DFT results

HSE06 on r2SCAN geometries gives a Ga atom (bonded to 4 O; to 5 O without the defect; 2.28 Å from the defect) at an O vacancy (charge +2; the missing O was bonded to 1 In, 2 Ga and 1 Zn; nearest metals Ga at 2.1 Å, In at 2.2 Å, Ga at 2.3 Å, Zn at 2.4 Å and Ga at 3.6 Å) in a-InGaZnO4 (cooling rate 270 K/ps) (remark: such values missed their lab check; a learned potential made the glass; the sign means little, as η is near 1) a nuclear quadrupole coupling constant C_Q of ⁷¹Ga of 18.1 MHz.